r²SCAN run on Co3In2S2 (space group R-3m) finished: solar absorptance αs (opaque) = 53 %, visible light transmittance of a 10 nm film = 32 %, mean interband ε″ (800–2500 nm) = 22